First-principles data

Compound, Space group, System, Functional, Remark, Result, experiment
ordered Sc₀.₆In₀.₄N, "C2/m, monoclinic", "(1 0 0) slab, 13.8-Å-thick slab", r²SCAN, -, surface energy 2.6 J/m2, -
BaAl₄, "I4/mmm, tetragonal", "(1 0 0) slab, 4.6-Å-thick slab", PBEsol, doubtful, density of states within about 0.2 eV of the Fermi level 0.694 states/eV per atom, -
CoFe, "Cmme, orthorhombic", "(0 1 0) slab, 7.9-Å-thick slab", PBEsol, -, mean distance to the nearest neighbour 2.375 Å; distance between the film's outermost nuclei 5.985 Å; shortest distance between two atoms 2.347 Å, -
4H-carborundum, -, "neutral V_C center (site 2 of 2), C-rich chemical potentials, 32 atoms per supercell, biaxial ε_∥ = -0.75% in (0001)", PBEsol, doubtful: it includes the strain energy of another functional's geometry, formation energy 3.9 eV, -
HfSeTe, P3m1, "sheet, 3 layers", LDA, doubtful, work function 5.1 eV, -
wurtzite aluminum monophosphide, "P6₃mc, hexagonal", "neutral V_Al center, periodic cell with 36 atoms", PBEsol, "doubtful: the moment doesn't fit the electron count, so bands are partly filled on this k-mesh", net spin moment of the cell 1.5 μB; largest spin moment on one atom 0.195 μB, -
W, Im-3m, "(111) surface, 7.4 Å film", PBE, -, work function 4.3 eV, "work function 4.35 eV (single crystal, (111) face)"
Pd₃Pt₂NiSi₃, "Pm, monoclinic", -, r²SCAN, -, calculated band gap 0.0 eV, -
PtAuSn₈, "C222, orthorhombic", "(1 0 0) slab, 12.9-Å-thick slab", PBEsol, -, mean distance to the nearest neighbour 2.729 Å; distance between the film's outermost nuclei 12.21 Å; shortest distance between two atoms 2.671 Å, -
AuMn, "Pm3̄m, cubic", "neutral Mn_Au center, periodic cell with 32 atoms", PBEsol, -, mean outward shift of the defect site's first shell of neighbours -0.008 Å; largest shift of a host atom 0.051 Å, -
Fe₂Co₃Mn₃, "Pmmm, orthorhombic", -, PBE, doubtful, lattice constant a 3.500 Å; lattice constant b 3.506 Å; lattice constant c 7.052 Å; density 8.698 g/cm³; mean distance to the nearest neighbour 2.474 Å; mean distance from Mn to its 12 nearest neighbours 2.484 Å, -
Na₂LiN₃O₆, "Imm2, orthorhombic", -, r²SCAN0, -, calculated band gap 5.1 eV, -
CdHgSSe, "P3m1, trigonal", "As_Se center, 1 in every 9 substituted", HSEsol, -, net spin moment of the cell 1.006 μB; largest spin moment on one atom 0.155 μB, -
CdHgTe2, P3m1, "(11-20) surface, 6.9 Å film", PBE, -, electron affinity 3.7 eV, -
V₂RuCoGe₂, "Pmn2₁, orthorhombic", -, PBEsol, -, density of states within about 0.4 eV of the Fermi level 1.002 states/eV per atom, -
MoNi3, Pmmn, "(100) surface, 6.4 Å film", EAM (force field), -, surface energy 1.6 J/m2, -